First-principles data

r2SCAN meta-GGA run on D022 HfGa3 finished: magnetic moment = 0.0 Bohr magnetons per atom
r2SCAN meta-GGA run on Sc2Ru3Si (space group P6_3/mmc, #194) (remark: the magnetic order is undecided) finished: magnetic moment = 0.3 Bohr magnetons per atom
DFT (PBEsol) run on rhombohedral BaTiO3 (space group R3m) finished: magnetic moment = 0.0 Bohr magnetons per atom
r2SCAN meta-GGA run on CaZn3Ga2 (space group P6/mmm, #191) finished: magnetic moment = 0.0 Bohr magnetons per atom